{"compound": "wurtzite InP", "system": "tantalum-for-indium substitution (Ta_In), 1 in every 18 substituted", "method": "r2SCAN", "total spin magnetic moment of the cell [μ_B]": 2, "max. atomic spin moment ms [μ_B]": 0.957}
{"compound": "Al6AsN5", "space_group": "P31m", "method": "HSE06", "calculated energy gap [eV]": 4.0}
{"compound": "Y2GeO5", "space_group": "C2/c", "system": "Si substituting for O (site 5 of 5), 1 in 20", "method": "HSE06", "ΔE_sub [eV]": 7.7}
{"compound": "Ca5Se4Te", "space_group": "I4/m", "system": "(001) facet, film thickness 11.9 Å", "method": "optB86b-vdW", "conduction band minimum below the vacuum level [eV]": 2.8}
{"compound": "La2Ni2Ag", "space_group": "P4/mbm", "system": "(101) surface, 6.8 Å film", "method": "r2SCAN", "E_vac − EF [eV]": 2.6}
{"compound": "CaYIr", "space_group": "F-43m", "system": "(110) facet, film thickness 21.4 Å", "method": "PBEsol", "E_vac − EF [eV]": 3.1}
{"compound": "AgZnAsO4", "space_group": "I-4", "system": "(100) surface, 12.4 Å film", "method": "r2SCAN+rVV10", "calculated lowest direct band-gap energy E_dir [eV]": 1.521}
{"compound": "zircon-type HoVO4", "system": "(100) facet, film thickness 3.6 Å", "method": "r2SCAN", "conduction band minimum below the vacuum level [eV]": 5.1}